Computed values

crystal, space group, system, method, result
LiCo2VO6, #36, -, r²SCAN+U, calculated energy band gap 2.02 eV
Zr2Co2SnTe, #122, "(001) face, no spin", r²SCAN+rVV10, γ_surf 2.21 J/m²
LaSc2CrTe6, Cmc21, -, hybrid DFT (HSE06), maximum on-site magnetic moment 3.34 μB; saturation magnetisation μ_0M_s 0.11 T; E(lowest non-FM order) − E(FM) 0.0 meV per magnetic atom
AuSiP, #160, -, DFT (r2SCAN), incompressibility 87 GPa